Q: What does r2SCAN with HSE06 band edges give for a magnesium dopant on a copper site in Cu₂CdGeSeS₃ (Cm) (at the defect's most favorable μ limit)?
A: The formation energy with Fermi level at valence band top (charge +1) is -0.07 eV and the formation energy with Fermi level at valence band top (charge 0) is 1.33 eV.

Task: estimate the r²SCAN result for a La₈Nb₇O₂₂(110) slab (Ccc2) (O-terminated, with LaNbO₂ beneath).
Answer: work function 2.06 eV

Q: What does r2SCAN+U give for a neutral Ca vacancy in CaFe3O(PO4)3 (P21/m) (Ca-rich)?
A: The change of net moment is -2 μB.

Q: What does r²SCAN give for a gamma-Nb₄N₃(101) slab (terminated by a half layer of Nb, with NbN beneath)?
A: The outer atoms move out from slab middle (Nb) is -0.29 Å.